Computed values

ReSeS (P-1) was studied in r²SCAN+rVV10, where its E_hull equals 0.0 meV per atom, its cohesive energy Ec equals 5.16 eV/atom, its density equals 8.34 g/cc and its formation enthalpy with spin-orbit coupling equals -0.542 eV/atom.

A chemically disordered alloy of Ag₃As₀.₂₅P₀.₇₅O₄ (P-43n) was studied in r2SCAN meta-GGA (remark: The cell didn't keep the structure that is given, since the atoms of one kind of site moved 0.28 Å together, so its values are those of a distorted form), where its ⟨As–O⟩ bond length equals 1.70 Å and its ⟨P–O⟩ bond length equals 1.55 Å.

Within r2SCAN meta-GGA, a (001)-oriented surface of Fe₅Ga₂B₂ (Cmce) (terminated by 2 Fe over B) is found to have a surface energy per unit area of 2.2 J m⁻².

Within r2SCAN meta-GGA, the (101) surface of ScVP (P4/nmm) (ending in half a plane of Sc over Sc) is found to have an electron work function of 3.2 eV.

Within r²SCAN with HSE06 band edges, Si on the Ga site in La₂GaN₃ (C2/c) is found to have a (0/+1) level relative to the valence band maximum of 2.62 eV and a (0/+1) level's depth below the conduction band minimum of 0.01 eV.

A (110)-oriented surface of MgGa₂SiAs₄ (I-42m) (terminated by MgSiAs₂ over As, from the bulk band edges) was studied in HSE06 hybrid DFT, where its E_vac − E_VBM equals 5.3 eV.

Within r2SCAN meta-GGA, a (111)-oriented surface of perovskite-type YRh₃B (terminated by a half layer of B over YRh₃) is found to have an electron work function of 4.5 eV.

Pb on the Bi site in Bi₃B₅O₁₂ (Pnma) (site 4c at 0.04 0.25 0.19) was studied in r²SCAN+rVV10 with HSE06 band edges (remark: further charges may be stable), where its 0–0 transition energy for electron capture starting from charge state 0 equals 3.80 eV, its lattice relaxation energy for electron capture by the 0 charge state equals 1.39 eV, its mean phonon energy ħω for electron capture at q = 0 equals 73 meV, its lower-bound Huang-Rhys factor for capture of an electron by the defect with charge 0 equals 19.0, its classical barrier height Eb for radiationless electron capture at defect charge 0 equals 1.05 eV and its free-to-bound emission peak (radiative electron capture, initial q = 0) equals 2.41 eV.

The (101) surface of Rb2AgCl3 (Pnma) (ending in Rb over Cl, Cl and Cl, from the bulk band edges) was studied in HSE06 hybrid DFT, where its conduction band minimum below the vacuum level equals 1.1 eV.

Within r²SCAN+rVV10, Pb₂HgO₂I₂ (C2/m) is found to have an E_exfol of 24.9 meV Å⁻², an exfoliation energy per atom of 88 meV per atom and a depth of the monolayer valence band maximum below the vacuum level of 6.04 eV.

A (100)-oriented surface of Ta₂NbO₇F (Cmmm) (terminated by 2 O over Ta₂NbO₃F, from the bulk band edges) was studied in HSE06 hybrid DFT, where its conduction band minimum below the vacuum level equals 5.1 eV.

Within r²SCAN with HSE06 band edges, interstitial Na in alpha-Al2O3 (R-3c) (in the growth that favours it most) (remark: further charges may be stable) is found to have an E_f(q = +1, EF = E_VBM) of -0.47 eV.

BaSr₂Pt (Cmcm) was studied in r²SCAN+rVV10, where its atomic volume equals 39 Å³ per atom.

Within r²SCAN+rVV10 with HSE06 band edges, the Li self-interstitial in LiBaAs (P-6m2) (in the growth that favours it most) (remark: further charges may be stable) is found to have an E_f(q = +1, EF = E_VBM) of 0.11 eV and an E_f(q = 0, EF = E_VBM) of 1.01 eV.

BiSn₃Se₆ (P2₁/m) was studied in r²SCAN+rVV10, where its E_exfol equals 29.9 meV Å⁻², its exfoliation energy per atom equals 92 meV per atom, its density of states D(EF) of the free-standing layer equals 0.24 per eV per atom, its monolayer work function equals 4.56 eV and its monolayer thickness t (top to bottom atomic plane) equals 10.46 Å.

Within HSE06 hybrid DFT, the (010) surface of Mg2AsN3 (Cmc21) (ending in N over Mg2As, from the bulk band edges) is found to have an E_vac − E_VBM of 5.8 eV.